Computed values

cesium hexafluoroiodate(V) (CsIF$_{6}$) (R-3), (11-20) surface, film thickness 8.1 Å | DFT (r2SCAN) | calculated minimum direct band gap 4.688 eV
beryllium diphosphide (BeP$_{2}$) (P2$_{1}$/c), (001) surface, film thickness 6.9 Å | HSEsol | calculated minimum direct band gap 2.062 eV